| Crystal | Symmetry | Case | Method | Remark | Result |
|---|---|---|---|---|---|
| rhombohedral In4NAs3 | R3m, #160 | -0.8% (0001) biaxial strain | r2SCAN | without LO-TO splitting | ω_max(Γ) 498 cm-1 |
| rhombohedral LiFeSn2O6 | R3, #146 | - | HSE06 | not the ground state | average volume per atom 11.1 Å³ per atom |
| rhombohedral Cu3NbS3Se | R3m, #160 | - | TASK | - | directionally averaged hole effective mass (harmonic mean) 0.794 mₑ |
| orthorhombic Ni2Sn | Pmmn, #59 | - | LDA | - | near-Fermi-level density of states (DOS, window half-width ≈ 0.2 eV) 0.475 states/eV per atom |
| Li3Sn | Fm-3m | at 3 GPa | HSEsol | - | average volume per atom 15.8 Å³ per atom |
| hexagonal PtNi5 | P-6m2, #187 | - | MEAM (force field) | without LO-TO splitting | ω_max(Γ) 293 cm-1 |
| rhombohedral ordered Zn0.8Hg0.2S | R3m, #160 | - | mTASK | - | electron effective mass 0.28 mₑ |
| cubic methane | I-43m, #217 | - | DD-RSH-CAM | - | calculated Eg 13.02 eV |
| tetragonal Cs2HgGeSe4 | I-42m, #121 | -1.2% strain applied along the [110] axis | PBEsol | - | calculated minimum vertical band gap 1.649 eV |
| trigonal BaZnBiH | P3m1, #156 | - | HSE06 | - | average volume per atom 24.8 Å³ per atom |
| rhombohedral Zr2AlC | R-3m, #166 | - | PET-OMat-S (machine-learned potential) | - | wavenumber of the lowest-lying optical phonon at the Brillouin zone centre (negative if imaginary) 169.2 cm-1 |
| monoclinic ordered Cs0.25Rb0.25K0.5CdAs | C2/m, #12 | +1.2% strain applied along the [001] axis | MACE-MPA-0 (machine-learned potential) | without LO-TO splitting | ω_max(Γ) 188 cm-1 |